Within one-shot HSE06 on r2SCAN+rVV10 orbitals and geometries, a free-standing (100) slab of polar orthorhombic (Pca21) Hf0.5Zr0.5O2 with 6 cation layers (P ∥ c, alternating Hf/Zr planes, 1×2 supercell, unpassivated, 2 Sm_Hf + 1 V_O per 51 Å² cell, dopants in the subsurface cation layer of the face with the lower pre-doping vacuum level) (remark: not checked against measurements) is found to have an E_sol(Sm), bixbyite Sm2O3 consumed, monoclinic HfO2 released of 0.620 eV per Sm.